Calculated properties

crystal & symmetry & functional & remark & energy relative to the P41212 phase [meV per atom] \\
\hline
SiO2 & I41/amd & DFT (LDA) & doubtful: it includes the strain energy of another functional's geometry & -18.11 \\